Computed values

cubic Zr4Cu3AuIn4 (space group P-43m, No. 215) by DFT-PBEsol → reflectance at 589 nm 51.60 %, refractive index at 589 nm 4.014, extinction coefficient at 589 nm 2.834, refractive index at 193 nm 1.348, extinction coefficient at 193 nm 2.360
hexagonal GaN, point defect Hf_Ga, substituted fraction x = 1/18 by DFT-r2SCAN → reflectance at 589 nm 11.34 %, refractive index at 589 nm 2.014, extinction coefficient at 589 nm 0.046, refractive index at 193 nm 2.792
hexagonal Ti2PtAl3 (space group P63/mmc, No. 194) by WC (remark: doubtful) → reflectance at 589 nm 53.18 %, refractive index at 589 nm 2.845, extinction coefficient at 589 nm 3.086, refractive index at 193 nm 1.319, extinction coefficient at 193 nm 2.481
MgCd3Te4 (space group Pm-3m) by DFT-r2SCAN → reflectance at 589 nm 35.92 %, refractive index at 589 nm 3.912, extinction coefficient at 589 nm 0.538, refractive index at 193 nm 1.639, extinction coefficient at 193 nm 1.857
cubic HfTaAl4 (space group F-43m, No. 216) by DFT-r2SCAN → reflectance at 589 nm 54.00 %, refractive index at 589 nm 4.014, extinction coefficient at 589 nm 3.124, extinction coefficient at 193 nm 2.584
rhombohedral CeGaO3 (space group R-3c, No. 167) by DFT-PBEsol → reflectance at 589 nm 15.92 %, refractive index at 589 nm 2.328, extinction coefficient at 589 nm 0.025, refractive index at 193 nm 2.677, extinction coefficient at 193 nm 0.728
HfZrTi2Pd4Cu4Al4 (space group I-42m) by DFT-PBEsol → reflectance at 589 nm 49.65 %, refractive index at 589 nm 2.799, extinction coefficient at 589 nm 2.794, refractive index at 193 nm 1.189, extinction coefficient at 193 nm 2.276
kesterite-type Cu2ZnGeTe4 by DFT-PBEsol → reflectance at 589 nm 35.82 %, refractive index at 589 nm 3.651, extinction coefficient at 589 nm 1.060, refractive index at 193 nm 1.357, extinction coefficient at 193 nm 2.256
monoclinic Ca2MgTl4Al2 (space group C2/m, No. 12) by DFT-PBEsol → reflectance at 589 nm 70.72 %, refractive index at 589 nm 2.487, extinction coefficient at 589 nm 4.671, refractive index at 193 nm 0.369, extinction coefficient at 193 nm 1.779
orthorhombic PtAu3B4 (space group C222, No. 21) by DFT-r2SCAN → reflectance at 589 nm 37.62 %, refractive index at 589 nm 1.411, extinction coefficient at 589 nm 1.798, refractive index at 193 nm 1.682, extinction coefficient at 193 nm 1.671
tetragonal Sr2PdAu5Ga2 (space group P4mm, No. 99) by DFT-PBEsol → reflectance at 589 nm 69.29 %, refractive index at 589 nm 1.700, extinction coefficient at 589 nm 3.853, refractive index at 193 nm 1.262, extinction coefficient at 193 nm 1.587
monoclinic Pt2BiSbAs2 (space group P21, No. 4) by TPSS → reflectance at 589 nm 58.43 %, extinction coefficient at 589 nm 3.562, refractive index at 193 nm 1.333, extinction coefficient at 193 nm 2.330
monoclinic Ta3NbSeS11 (space group Pm, No. 6) by rev-vdW-DF2 → reflectance at 589 nm 43.86 %, refractive index at 589 nm 4.385, extinction coefficient at 589 nm 1.498, refractive index at 193 nm 1.714, extinction coefficient at 193 nm 2.257
tetragonal Ta3Ru (space group P4/mmm, No. 123) by mBEEF → reflectance at 589 nm 56.57 %, refractive index at 589 nm 3.464, extinction coefficient at 589 nm 3.461, refractive index at 193 nm 1.551, extinction coefficient at 193 nm 3.096
tetragonal InGaS2 (space group I4/mcm, No. 140) by SCAN → reflectance at 589 nm 20.35 %, refractive index at 589 nm 2.579, refractive index at 193 nm 1.858, extinction coefficient at 193 nm 1.737
hexagonal ScPdSn (space group P-62m, No. 189) by MS2 → reflectance at 589 nm 51.62 %, refractive index at 589 nm 3.719, extinction coefficient at 589 nm 2.912, refractive index at 193 nm 1.321, extinction coefficient at 193 nm 2.169